Within r²SCAN with HSE06 band edges, H at an interstitial site in Li3SmSb2 (P-3m1) (at the allowed chemical potentials that minimize its formation energy) is found to have a defect formation energy with E_F halfway between the VBM and CBM of 1.40 eV.

H at an interstitial site in 24R-SiC (at the allowed chemical potentials that minimize its formation energy) was studied in r²SCAN with HSE06 band edges, where its defect formation energy with E_F halfway between the VBM and CBM equals 2.57 eV.